MeCHO adsorbed on amorphous SiO2 with 4.1 Si-CH3 per nm², coverage 0.69 per nm², reacted: C3H7O (with CH3 from the surface, on Si) | ωB97M-V//r2SCAN+rVV10 (remark: not checked against measurements; one small patch, and a learned potential made the glass; other products may be lower) | reactive chemisorption energy, gas-phase reference (negative = exothermic): -1.97 eV